Simulation summary

- TaV₅O₁₂ [C2/m]: r2SCAN meta-GGA mean atomic volume 10.2 Å³/atom
- Ga₅N₂As₂Sb [R3m]: r2SCAN meta-GGA mean atomic volume 19.1 Å³/atom
- SrGeF₆ [R3̄m]: r2SCAN meta-GGA mean atomic volume 12.4 Å³/atom
- AuInGeSe₂S₂ [C2], -0.8% [100] uniaxial strain: r2SCAN meta-GGA mean atomic volume 24.6 Å³/atom